Simulation summary

Crystal  Symmetry  Case  measured  Method  Remark  Result
BiSbSe₂Te  R-3m  -  -  TPSS  -  me* 0.12 m0
InAl₄Sb₅ (11-20) surface  R3m  6.7-Å-thick slab  -  GGA-PBE  -  EA 4.72 eV
GaAl₅N₆  Cm  neutral N vacancy defect (site 3 of 6), 36-atom supercell, elemental reference states  -  SevenNet-0 (machine-learned potential)  -  energy of formation 6.09 eV
WMoS2Se2  Pm  sheet, 1 layer  -  HSE06@PBE  -  ionization potential 5.62 eV
ZrGeTe4  Cmc21  (110) surface, 7.7 Å film  -  GGA-PBEsol  -  nearest-neighbor distance averaged over all atoms 2.711 angstrom; vertical distance between the film's topmost and bottommost nuclei 7.401 angstrom; minimum nearest-neighbour distance 2.573 angstrom
NiAs-type AlAs  P6₃/mmc  -  AlAs (F-43m): formation enthalpy -120 kJ/mol  GGA-PBE  doubtful: it includes the strain energy of another functional's geometry  formation energy -0.24 eV per atom
Cu3Al  Pmmn  (100) surface, 8.5 Å film  -  PBE+D4  -  near-Fermi-level density of states (DOS, window half-width ≈ 0.2 eV) 0.399 states/eV per atom
CuSe  P4/nmm  two-dimensional crystal, 4-layer stack  -  LDA  -  electron work function 5.73 eV
Cd₃F₂Br₄  I4/mmm  -  -  SevenNet-0 (machine-learned potential)  -  mean atomic volume 31.4 Å^3/atom
TiSSe  P3m1  two-dimensional crystal, 2-layer stack  -  vdW-DF2  -  calculated energy band gap 0.00 eV
H₂PbFe₂As₂O₁₀  C2/m  -  -  r²SCAN  not the ground state  highest spin moment of any atom 3.953 μB
BaTl₂ (10-10) surface  P6₃/mmc  4.5-Å-thick slab  -  LDA  -  calculated energy band gap 0.00 eV